Calculated properties

(0001) surface of β-Si3N4 terminated by NH2 (6.0 nm⁻²) and NH (6.0 nm⁻²), etch step (*N)2(*NH)ZrF + H2O(g) → (*N)2ZrF(OH)···*NH2 (H2O adding across the Zr-N back bond (to *NH); Zr in place of the reacting Si atom; the site also has a dative bond to *NH), cell area 1.50 nm² by r²SCAN+rVV10 -> change in the cell's outward dipole (with the products adsorbed, from the surface before the step) -0.04 e Å
α-cristobalite SiO2(101) at a single-silanol coverage of 4.9 groups/nm², etch step (*O)3Si(NH2) + HCl(g) → (*O)2SiCl(NH2) + *OH (HCl breaking the Si-O back bond), cell area 1.63 nm² by r²SCAN+rVV10 -> change in the cell's outward dipole (with the products adsorbed, from the surface before the step) -0.12 e Å
Si(100)(2×1) with two H atoms per dimer (one on each Si), etch step (*Si)2(*SiH)Si(NH2) + HCl(g) → (*Si)2SiCl(NH2) + *SiH2 (HCl breaking the Si-Si dimer bond), cell area 1.18 nm² by r²SCAN+rVV10 -> change in the cell's outward dipole (at the transition state, from the surface before the step) -0.48 e Å, Hirshfeld charge of the reacting Cl atom (at the transition state) -0.24 e, Hirshfeld charge of the reacting H atom (at the transition state) -0.03 e, change in the cell's outward dipole (with the products adsorbed, from the surface before the step) -0.14 e Å
Ge(110), with one H on each top Ge atom, etch step (*Ge)(*GeH)2GeH + NH3(g) → (*Ge)(*GeH)GeH(NH2) + *GeH2 (NH3 breaking the Ge-Ge chain bond), 1.36 nm² cell by r²SCAN+rVV10 -> change in the cell's outward dipole (at the transition state, from the surface before the step) 0.21 e Å, Hirshfeld charge of the reacting N atom (at the transition state) -0.21 e, Hirshfeld charge of the reacting H atom (at the transition state) 0.00 e, change in the cell's outward dipole (with the products adsorbed, from the surface before the step) -0.07 e Å